First-principles data

Task: estimate the HSE06 on r2SCAN+rVV10 geometries result for a vacuum-separated ZrO$_2$ (001) slab containing 6 cation layers and constructed from the monoclinic structure (space group P21/c) (surface loading of 1 H$_2$O for every 27 Å² of each face) (remark: not checked against measurements; sensitive to the arrangement of H).
Answer: abs. face-to-face vacuum-level offset 0.00 eV and change in ionization potential relative to the bare film (from the bulk VBM, averaged over both surfaces) -0.53 eV

Q: What does PBEsol on r2SCAN+rVV10 geometries give for a vacuum-separated HfO$_2$ (010) slab containing 6 cation layers and constructed from the monoclinic structure (space group P21/c) (surface loading of 2 HF for every 26 Å² of each face) (remark: not checked against measurements; sensitive to the arrangement of H)?
A: The abs. face-to-face vacuum-level offset is 0.00 eV.

Q: What does r2SCAN+rVV10 give for a vacuum-separated Hf$_{0.5}$Zr$_{0.5}$O$_2$ (100) slab containing 6 cation layers and constructed from the monoclinic structure (space group P21/c) (alternating Hf/Zr layers, coverage of 1 H$_2$O per 27 Å² surface cell on each side) (remark: not checked against measurements; sensitive to the arrangement of H)?
A: The abs. face-to-face vacuum-level offset is 0.01 eV and the change in ionization potential relative to the bare film (from the bulk VBM, averaged over both surfaces) is -0.92 eV.

Task: estimate the r2SCAN on r2SCAN+rVV10 geometries result for a free-standing rutile (P42/mnm) TiO$_2$(100) slab with 6 cation layers (double-sided adsorption, 3 HCl per side per (2×2) cell of 54 Å²) (remark: not checked against measurements; sensitive to the arrangement of H).
Answer: abs. face-to-face vacuum-level offset 0.07 eV